| Formula | Space group | System | Method | Remark | Result |
|---|---|---|---|---|---|
| ordered Hf1.5Zr0.5N | Amm2, orthorhombic | +2.4% uniaxial strain along [001], other dimensions held | LDA | - | density of states within about 0.2 eV of the Fermi energy 0.450 states/eV per atom |
| Ag2Cu2Al | Immm, orthorhombic | +2.4% biaxial strain in the (100) plane | PBEsol | - | density of states within about 0.2 eV of the Fermi energy 0.269 states/eV per atom |
| NbW2CN2 | P-6m2, hexagonal | - | TPSS | - | density of states within about 0.2 eV of the Fermi energy 0.291 states/eV per atom |
| NbP | P-6m2, hexagonal | - | optB88-vdW | - | density of states within about 0.2 eV of the Fermi energy 0.353 states/eV per atom; Fermi-surface average of vF 2.878 10⁵ m/s |
| Fe2CoPd | P4/mmm, tetragonal | -1.5% biaxial strain in the (001) plane | vdW-DF-cx | - | density of states within about 0.2 eV of the Fermi energy 0.822 states/eV per atom; Fermi-surface average of vF 3.145 10⁵ m/s; spin polarisation near the Fermi level -62.51 %; highest spin moment of any atom 2.827 μB |
| Ni3Ag3Sn2 | P4mm, tetragonal | +1.5% shear strain between [110] and [001] | PBEsol | - | density of states within about 0.2 eV of the Fermi energy 0.580 states/eV per atom; strain energy 0.552 meV/atom; shear stress σs 0.753 GPa |
| CoZnTe2 | P-3m1, trigonal | - | PBEsol | - | density of states within about 0.2 eV of the Fermi energy 0.694 states/eV per atom; Fermi-surface average of vF 4.396 10⁵ m/s |
| Sr2CoO2Br2 | I4/mmm, tetragonal | - | LDA | - | density of states within about 0.2 eV of the Fermi energy 0.831 states/eV per atom; spin polarisation near the Fermi level -89.20 %; highest spin moment of any atom 2.006 μB |
| MnCoAsBr | P3m1, trigonal | at 4 GPa | LDA | - | density of states within about 0.2 eV of the Fermi energy 0.838 states/eV per atom; Fermi-surface average of vF 2.202 10⁵ m/s; spin polarisation near the Fermi level -22.47 %; highest spin moment of any atom 3.373 μB |
| VPBr | P-6m2 | - | PBE+D3(BJ) | doubtful | density of states within about 0.2 eV of the Fermi energy 0.610 states/eV per atom |
| VMoN2 | P-3m1 | +2.4% biaxial strain in the (0001) plane | PBEsol | - | density of states within about 0.2 eV of the Fermi energy 0.489 states/eV per atom; Fermi-surface average of vF 4.666 10⁵ m/s; strain energy 22.53 meV/atom; mean in-plane stress σ∥ (positive = tensile) 15.98 GPa |
| hcp Ru | - | +2.25% biaxial strain in the (0001) plane | r²SCAN | - | density of states within about 0.2 eV of the Fermi energy 0.781 states/eV per atom; Fermi-surface average of vF 6.856 10⁵ m/s; strain energy 25.95 meV/atom; mean in-plane stress σ∥ (positive = tensile) 13.43 GPa |
| FePt2Ni | P4/mmm, tetragonal | +2% uniaxial strain along [001] | revPBE | - | density of states within about 0.2 eV of the Fermi energy 0.797 states/eV per atom; Fermi-surface average of vF 3.680 10⁵ m/s; spin polarisation near the Fermi level -53.69 %; highest spin moment of any atom 3.196 μB |
| SrGa2Sn2 | Imm2, orthorhombic | - | LDA | - | density of states within about 0.2 eV of the Fermi energy 0.414 states/eV per atom |
| ordered Ta0.5Nb0.5As0.5P0.5 | Imm2, orthorhombic | - | PBE | - | density of states within about 0.2 eV of the Fermi energy 0.150 states/eV per atom; Fermi-surface average of vF 3.470 10⁵ m/s |
| FeCoNi | P2/m, monoclinic | +0.8% uniaxial strain along [001] | PBEsol | - | density of states within about 0.2 eV of the Fermi energy 0.815 states/eV per atom; spin polarisation near the Fermi level -61.92 %; highest spin moment of any atom 2.642 μB |
| GaAlNAs | Pmm2, orthorhombic | - | SCAN | - | density of states within about 0.2 eV of the Fermi energy 0.097 states/eV per atom |
| TaCr3VN5 | Cm | +2.4% uniaxial strain along [010] | SCAN | - | density of states within about 0.2 eV of the Fermi energy 0.730 states/eV per atom; strain energy 8.376 meV/atom; uniaxial stress (tension positive) 12.72 GPa |
| Mg2AgZn | Fm-3m, cubic | - | r²SCAN | - | density of states within about 0.2 eV of the Fermi energy 0.257 states/eV per atom; Fermi-surface average of vF 13.27 10⁵ m/s; polycrystalline shear modulus in the Voigt-Reuss-Hill approximation 29.28 GPa; VRH-averaged elastic modulus E 76.23 GPa; elastic stiffness coefficient c11 77.78 GPa; elastic stiffness coefficient c12 57.32 GPa |
| B4N3As | Pmm2, orthorhombic | +1% biaxial strain in the (100) plane | PBEsol | - | density of states within about 0.2 eV of the Fermi energy 0.062 states/eV per atom; strain energy 2.772 meV/atom; mean in-plane stress σ∥ (positive = tensile) 6.091 GPa |
| NiPdGe2 | P21/m, monoclinic | - | SCAN | - | density of states within about 0.2 eV of the Fermi energy 0.317 states/eV per atom |
| CoAl2 | P-3m1, trigonal | - | PBE | - | density of states within about 0.2 eV of the Fermi energy 0.583 states/eV per atom; Fermi-surface average of vF 4.767 10⁵ m/s; spin polarisation near the Fermi level -6.92 %; highest spin moment of any atom 0.532 μB |
| LaRh2Ge2 | I4/mmm, tetragonal | at 8 GPa | revPBE | - | density of states within about 0.2 eV of the Fermi energy 0.515 states/eV per atom |
| NiSc | Pm-3m, cubic | +1.5% biaxial strain in the (001) plane | PBEsol | doubtful: the k-mesh, or the interpolation on it, may be too coarse | density of states within about 0.2 eV of the Fermi energy 0.658 states/eV per atom |
| Ti2CCl2 MXene | - | - | LDA (VWN) | - | density of states within about 0.2 eV of the Fermi energy 0.324 states/eV per atom |
| ordered In0.75Ga0.25Se | Cmmm, orthorhombic | -1.5% uniaxial strain along [001] | r2SCAN+rVV10 | - | density of states within about 0.2 eV of the Fermi energy 0.352 states/eV per atom |
| Ga2AsCl | Pmn21, orthorhombic | +1.12% shear strain between [001] and [010] | LDA | - | density of states within about 0.2 eV of the Fermi energy 0.059 states/eV per atom; strain energy 0.289 meV/atom; shear stress σs 0.393 GPa |
| LaAl2Ge2 | P-3m1, trigonal | -0.75% biaxial strain in the (0001) plane | PBEsol | - | density of states within about 0.2 eV of the Fermi energy 0.377 states/eV per atom; strain energy 0.915 meV/atom; mean in-plane stress σ∥ (positive = tensile) -0.881 GPa |
| MoVTe4 | P-6m2 | - | rev-vdW-DF2 | - | density of states within about 0.2 eV of the Fermi energy 0.299 states/eV per atom; spin polarisation near the Fermi level -25.27 %; highest spin moment of any atom 0.862 μB |
| TaCrN2 | P4/mmm, tetragonal | +4.5% biaxial strain in the (001) plane | PBEsol | - | density of states within about 0.2 eV of the Fermi energy 0.443 states/eV per atom; Fermi-surface average of vF 6.257 10⁵ m/s; spin polarisation near the Fermi level 11.62 %; highest spin moment of any atom 2.571 μB; strain energy 69.44 meV/atom; mean in-plane stress σ∥ (positive = tensile) 22.68 GPa |
| AlB2-type LuB2 | - | -1.5% biaxial strain in the (0001) plane | r²SCAN | - | density of states within about 0.2 eV of the Fermi energy 0.270 states/eV per atom; Fermi-surface average of vF 7.243 10⁵ m/s; strain energy 8.166 meV/atom; mean in-plane stress σ∥ (positive = tensile) -7.356 GPa |
| VO2 | Pnnm, orthorhombic | on the lattice of MnO2 | PBE | - | density of states within about 0.2 eV of the Fermi energy 0.871 states/eV per atom; highest spin moment of any atom 0.316 μB |